| Formula | Symmetry | Theory | Magnetic moment per atom [μ_B/atom] |
|---|---|---|---|
| LaBe2H7 | R-3 | DFT-r2SCAN | 0.00 |
| MnTiO3 | R3c | r²SCAN+rVV10 | 0.00 |
| Bi1 Hg3 I1 O4 | R3 | optB86b-vdW | 0.00 |
| BaMgCl4 | Pnna | r²SCAN+rVV10 | 0.00 |
| Fe1 Rh1 Si1 | P-3m1 | r²SCAN+rVV10 | 0.95 |
| Li4 O6 Ti1 Zr1 | P2/c | DFT-r2SCAN | 0.00 |
| Cs1 Fe1 O2 | C2/c | r²SCAN+rVV10 | 0.00 |
| K2 O3 Ti1 | Cmc21 | r²SCANh | 0.00 |
| Be3 Ni2 Si1 | P-3m1 | DFT-PBE | 0.00 |
| Tl2ZrBr6 | P4/mnc | rev-vdW-DF2 | 0.00 |
| Cl3 Cu1 Rb1 | Pbcn | DFT-PBE | 0.00 |
| Cs2PbNiBr6 | P-6m2 | DFT-r2SCAN | 0.00 |
| NaZnSb | P63mc | DFT-PBE | 0.00 |
| Ga1 Pd1 Th1 | P-62m | DFT-r2SCAN | 0.00 |
| Co1 Ni7 | P4/mmm | DFT-r2SCAN | 0.87 |
| Na3TaO4 | C2/c | DFT-r2SCAN | 0.00 |